Computed values

With MACE-MPA-0 (machine-learned potential), we obtain for SrTlO6Br (P312) a V/N of 15.6 Å³ per atom.